Simulation summary

compound  symmetry  method  theoretical electronic band gap [eV]
Sr2(PO4)F  I-42d  HSE06 hybrid DFT  6.8